Computed values

* rock-salt InN (Fm-3m): DFT (LDA) computed energy band gap 0.23 eV [experiment: InN (P63mc): band gap 0.7 eV (300 K, direct)]
* HfSi2O6 (C2): AM05 computed energy band gap 5.33 eV
* ScIn3O6 (R-3), R-3 order with 12% unlike pairs: DFT-PBE computed energy band gap 1.87 eV
* TiZrPb2O6 (P4mm), -3% uniaxial strain along [001]: DFT-PBEsol computed energy band gap 2.36 eV